First-principles data

compound, symmetry, method, ΔEf [eV atom⁻¹]
monoclinic CdMgPd4Pt4, C2/m, r2SCAN meta-GGA, -0.30